- orthorhombic SrPd (Cmcm): PBEsol (remark: doubtful) electron-phonon coupling parameter 0.099, electronic mean free path at T = 300 K 26.98 nm
- orthorhombic ScAu4In (Cmmm), on the lattice of YAu4In: r2SCAN electron-phonon coupling parameter 0.459, electronic mean free path at T = 300 K 6.896 nm
- orthorhombic W2Nb2CN3 (Amm2), on the lattice of Ta2Nb2CN3: r2SCAN electron-phonon coupling parameter 0.290, electronic mean free path at T = 300 K 10.90 nm
- orthorhombic WNb2C3 (Amm2), on the lattice of WMo2C3: PBEsol electron-phonon coupling parameter 0.693, electronic mean free path at T = 300 K 3.570 nm
- Hf2TaSi6 (C222): r2SCAN electron-phonon coupling parameter 0.290, electronic mean free path at T = 300 K 14.21 nm
- gold, +3% uniaxial strain along [110], other dimensions held: r2SCAN electron-phonon coupling parameter 0.260, electronic mean free path at T = 300 K 24.59 nm [experiment: unstrained Au (Fm-3m): electron–phonon coupling constant = 0.13 (femtosecond pump-probe reflectivity)]
- orthorhombic TiWSi4 (F222): r2SCAN electron-phonon coupling parameter 0.281, electronic mean free path at T = 300 K 9.755 nm
- orthorhombic ScHfB4 (Immm): r2SCAN electron-phonon coupling parameter 0.238, electronic mean free path at T = 300 K 20.77 nm